beta-silicon nitride (space group P6_3/m), Pb substitutional on Si, neutral, defect concentration 1 × 10²⁰ cm⁻³ by r2SCAN + T-matrix and Boltzmann transport (remark: this method missed its lab check; this method makes the pure crystal's conductivity far too high) → mean phonon-defect scattering rate (2 THz) 38 ns⁻¹, mean phonon-defect scattering rate (3 THz) 650 ns⁻¹, mean phonon-defect scattering rate (4 THz) 230 ns⁻¹, mean phonon-defect scattering rate (6 THz) 120 ns⁻¹, mean phonon-defect scattering rate (8 THz) 170 ns⁻¹, mean phonon-defect scattering rate (12 THz) 140 ns⁻¹
gallium antimonide, H in an interstitial position, q = +1, defect density 1×10²⁰ cm⁻³, without phonon-carrier scattering by PBEsol (partly with r2SCAN force constants) + T-matrix and Boltzmann transport (remark: the same calculation in r2SCAN missed its lab check on dopants that give free carriers; the defect's scattering is probably a little low; the host's gap nearly or wholly closes in this functional; rough, as an atom is too loosely held to be harmonic) → mean phonon-defect scattering rate (0.5 THz) 0.093 ns⁻¹, mean phonon-defect scattering rate (1 THz) 8.1 ns⁻¹, mean phonon-defect scattering rate (1.5 THz) 39 ns⁻¹, mean phonon-defect scattering rate (2 THz) 21 ns⁻¹, mean phonon-defect scattering rate (3 THz) 3.2 ns⁻¹